DFT (r2SCAN) gives La4Ge3S12 (R3c) a highest polar longitudinal optical phonon frequency of 422 1/cm. DFT (r2SCAN) gives Ca2Bi2O5 (P-1) a highest polar longitudinal optical phonon frequency of 659 1/cm. DFT (r2SCAN) gives Cs2Pt intermetallic (P6_3/mmc) a highest polar longitudinal optical phonon frequency of 86 1/cm. DFT (r2SCAN) predicts that K4CdV5O15Cl (P4) has a highest polar longitudinal optical phonon frequency of 1050 1/cm. r2SCAN and r2SCAN+rVV10 predicts that BaSeS2 (P-42_1m) has a highest polar longitudinal optical phonon frequency of 377 1/cm. r2SCAN+U and HSE06 gives Y2MgCoO6 (yttrium magnesium cobalt oxide) (P2_1/c) a highest polar longitudinal optical phonon frequency of 716 1/cm. r2SCAN and HSE06 gives Co3S4 (Fd-3m) a highest polar longitudinal optical phonon frequency of 381 1/cm. r2SCAN and HSE06 gives PuPO4 (P2_1/c) a highest polar longitudinal optical phonon frequency of 1166 1/cm. DFT (r2SCAN) predicts that ternary skutterudite Ge3Ir2S3 (R-3) has a highest polar longitudinal optical phonon frequency of 386 1/cm. DFT (r2SCAN) predicts that HfZrSi2O8 (I-4m2) has a highest polar longitudinal optical phonon frequency of 1105 1/cm. DFT (r2SCAN) gives CsNH2SO3 (Pnma) (remark: has imaginary modes) a highest polar longitudinal optical phonon frequency of 3501 1/cm. r2SCAN+U and HSE06 predicts that CaLaFeTiO6 (Pc) has a highest polar longitudinal optical phonon frequency of 747 1/cm. DFT (r2SCAN) predicts that RbH3P2O6 (P-1) has a highest polar longitudinal optical phonon frequency of 2946 1/cm. r2SCAN and HSE06 predicts that Li2CuW2O8 (lithium copper tungsten oxide) (P-1) has a highest polar longitudinal optical phonon frequency of 956 1/cm. r2SCAN+U and HSE06 predicts that perovskite NaCoF3 has a highest polar longitudinal optical phonon frequency of 524 1/cm. r2SCAN and r2SCAN+rVV10 gives AsTeSe2 (P1) a highest polar longitudinal optical phonon frequency of 272 1/cm. r2SCAN+U and HSE06 gives Mg14ZnCrO16 (magnesium zinc chromium oxide) (Pmmm) a highest polar longitudinal optical phonon frequency of 718 1/cm. DFT (r2SCAN) predicts that KLiSe (potassium lithium selenide) (P4/nmm) has a highest polar longitudinal optical phonon frequency of 388 1/cm. PBEsol+U gives Yb2O2S (P-3m1) a highest polar longitudinal optical phonon frequency of 533 1/cm. DFT (r2SCAN) gives MgZn2O3 (magnesium zinc oxide) (Imm2) a highest polar longitudinal optical phonon frequency of 638 1/cm. r2SCAN and r2SCAN+rVV10 gives La4N2Te2S (C2/m) a highest polar longitudinal optical phonon frequency of 576 1/cm. DFT (r2SCAN) predicts that sulvanite Cu3VS4 (P-43m) has a highest polar longitudinal optical phonon frequency of 459 1/cm. DFT (r2SCAN) predicts that Al2O3 (Pna21) has a highest polar longitudinal optical phonon frequency of 952 1/cm. r2SCAN+rVV10 and HSE06 gives CuMn2InSe4 (I-42m) a highest polar longitudinal optical phonon frequency of 250 1/cm.